Calculated properties

Sr<sub>2</sub>Mg<sub>2</sub>As<sub>2</sub>Se (space group R-3m, #166) / r²SCAN / mean atomic volume 26.7 Å³ per atom